Simulation summary

Calculations on orthorhombic Sc2Zn3Ga3 intermetallic (Pmmm, no. 47) with DFT (r2SCAN) yield an incompressibility of 89 GPa.

Calculations on triclinic CuNbO3F (P-1, no. 2) with r²SCANh yield a magnetic moment per atom of 0.00 μB/atom.

With r²SCAN+rVV10, we obtain for rhombohedral CuCSeO3F3 (R-3, no. 148) a crystallographic density Dx of 3.55 g/cm3, a ΔE vs. competing phases of 474 meV atom⁻¹ and a cohesion energy of 3.86 eV per atom.

With r²SCAN+rVV10, we obtain for orthorhombic LaMgI5 (lanthanum magnesium iodide) (Cmcm, no. 63) an incompressibility of 18 GPa.

With DFT (r2SCAN), we obtain for rhombohedral V3Mn3Si2 (vanadium manganese silicide) (R3m, no. 160) a theoretical bandgap energy of 0.00 eV.

Calculations on monoclinic Nb2S3 (niobium sulfide) (P21/m, no. 11) with DFT (r2SCAN) yield an E_form of -1.26 eV per atom.

With DFT (r2SCAN), we obtain for the point defect H_i in monoclinic Zr5NbC6 (zirconium niobium carbide) (C2/m, no. 12) a difference in total cell magnetic moment (with minus without one interstitial H atom) of 0.00 Bohr magnetons and a H–host binding energy for a single guest atom of -0.961 eV.

With DD-RSH-CAM with spin-orbit coupling, we obtain for orthorhombic Zn2GaO2N (Cmc21, no. 36) a theoretical bandgap energy of 3.53 eV.